DFT results

Tl₂Te (thallium(I) telluride) (P6₃/mmc, #194)
functional: r²SCAN+rVV10
shear modulus of elasticity: 10 GPa
E: 25 GPa